Computed values

CdS(0001)A [P6_3mc] on Ge2Sb2Te5(0001) [P-3m1] by r2SCAN+rVV10 with HSE06 band edges => barrier height for holes going from CdS to Ge2Sb2Te5 -0.914 eV, barrier height for electrons going from Ge2Sb2Te5 to CdS 0.945 eV
CoNi [Pmma] by r2SCAN meta-GGA => mean atomic volume 10.6 Å³/atom
Rh(100) [Fm-3m]/PdCu3(100) [Pm-3m] stack, lattice match 2 by r2SCAN+rVV10 => work of separation W_sep 4.88 J m-2, minimum interfacial distance 2.62 Å, work function of Rh minus that of PdCu3 0.581 eV
Hf3In [Pm-3m] by r2SCAN meta-GGA => bulk modulus 110 GPa